DFT results

When La3IrPd2Sn3 [P-62m, #189] is calculated with PBEsol, the N(E) within ~0.4 eV of EF is 0.470 states/eV per atom. When Si replacing Ga (next to 7 Ga, 6 Ni and 1 Sc) in ScNi5Ga7 [Imm2, #44] (dopant: Si, 14.3%) is calculated with HSE06 (remark: doubtful: the average over energy may be far from the value at the Fermi level itself, and can even change the other way), the N(E) within ~0.4 eV of EF is 0.320 states/eV per atom. When Ta3V4Sn [P4/mmm, #123] is calculated with MS-B86bl, the N(E) within ~0.4 eV of EF is 1.152 states/eV per atom. We ran r²SCAN on Cu replacing Sn in Cu3Au-type Pt3Sn (1/8 substitution) and found that its N(E) within ~0.4 eV of EF is 0.487 states/eV per atom. We ran PBEsol on the neutral Bi vacancy (9-fold site) in Ba2Ca4Bi3F2 [I4/mmm, #139] (simulation box of 33 atoms) and found that its N(E) within ~0.4 eV of EF is 0.601 states/eV per atom. We ran HSE06 on RhCo8 [I4/mmm] (remark: doubtful: the cells may be in different spin or electronic states, so their differences needn't come from the stated change) and found that its N(E) within ~0.4 eV of EF is 0.435 states/eV per atom, its spin polarization near the Fermi level is -49.27 % and its maximum site-projected spin moment is 2.048 μ_B. We ran HSE03 on Mg replacing In in Ag5ZnIn [P4/mmm, #123] (1/4 substitution) and found that its N(E) within ~0.4 eV of EF is 0.285 states/eV per atom. When Cl substituting for Se (site 1 of 3) in Ag3BiSe4 [Pmn21] (1 in 16) is calculated with r²SCAN, the N(E) within ~0.4 eV of EF is 0.496 states/eV per atom. We ran HSE06 on Cl replacing O in Sr3AlO [Pm-3m, #221] (1/8 substitution) and found that its N(E) within ~0.4 eV of EF is 0.514 states/eV per atom. We ran HSE06 on La8As3Se5 [R-3m, #166] and found that its N(E) within ~0.4 eV of EF is 0.388 states/eV per atom. When the (010) surface plane of Ca2Cu2Sn [C2/c, #15] (8.4 Å slab) is calculated with LDA, the N(E) within ~0.4 eV of EF is 0.448 states/eV per atom. We ran TM on Cr replacing Nb in NbW7 [P4/mmm, #123] (1/4 substitution) and found that its N(E) within ~0.4 eV of EF is 0.426 states/eV per atom. We ran r²SCAN on NbMn [Pm-3m, #221] and found that its N(E) within ~0.4 eV of EF is 0.363 states/eV per atom. We ran HSE06 on N replacing O (next to 1 Nb) in NbMoO5 [P4/nmm, #129] (1/20 substitution) and found that its N(E) within ~0.4 eV of EF is 0.159 states/eV per atom. When Rh6B2Sn3Bi2 [P-62m] is calculated with r2SCAN+SOC, the N(E) within ~0.4 eV of EF is 0.407 states/eV per atom. When Lu replacing Sc in ScCu2O4 [C2/c, #15] (1/4 substitution) is calculated with HSE06, the N(E) within ~0.4 eV of EF is 0.000 states/eV per atom, the total spin moment ms of the cell is 4 μ_B and the maximum site-projected spin moment is 0.705 μ_B. When the neutral Au vacancy in YAuSi [P6_3mc, #186] (simulation box of 24 atoms) is calculated with MS0, the N(E) within ~0.4 eV of EF is 0.417 states/eV per atom. We ran HSE06 on CoMg3In [P4/mmm, #123] and found that its N(E) within ~0.4 eV of EF is 0.370 states/eV per atom and its maximum zone-centre phonon frequency ω_max of the modelled cell is 386.4 1/cm. When Pd5Pt7Al4 [Amm2, #38] is calculated with PBEsol, the N(E) within ~0.4 eV of EF is 0.575 states/eV per atom and the excess enthalpy over a mechanical mixture of P4/mbm Pt3Al and P4/mbm Pd3Al is -7.492 meV/atom. When Ir substituting for Pt (12-fold site) in Pt5InGe [P4/mmm] (1 in 20) is calculated with HISS, the N(E) within ~0.4 eV of EF is 0.363 states/eV per atom. When W replacing Mo in Sn2Mo2S7Te [Cm, #8] (1/6 substitution) is calculated with r²SCAN, the N(E) within ~0.4 eV of EF is 0.368 states/eV per atom. When the neutral Co vacancy in Co4PtNi4 [I4/mmm, #139] (simulation box of 27 atoms) is calculated with r²SCAN, the N(E) within ~0.4 eV of EF is 0.886 states/eV per atom, the spin polarization near the Fermi level is -67.22 %, the total spin moment ms of the cell is 30.98 μ_B and the maximum site-projected spin moment is 2.091 μ_B. When Fe substituting for Ti (site 1 of 2) in HfTi5Nb2N8 [I4/mmm] (10% Fe) is calculated with HSE06 (remark: doubtful: the cell isn't fully relaxed), the N(E) within ~0.4 eV of EF is 0.342 states/eV per atom, the spin polarization near the Fermi level is -1.47 %, the total spin moment ms of the cell is 2.876 μ_B and the maximum site-projected spin moment is 3.432 μ_B. When the neutral As vacancy (site 2 of 3) in Sr2AgCu3As4 [P-4m2, #115] (simulation box of 30 atoms) is calculated with HSE06, the N(E) within ~0.4 eV of EF is 0.273 states/eV per atom.